HSE06 run on MgZnSe2 (P-4m2), Er on Mg's site, an ordered alloy finished: nearest-neighbour Er–Se distance, charge state +1 = 2.66 Å, off-center distance of the Er dopant, charge state +1 = 0.01 Å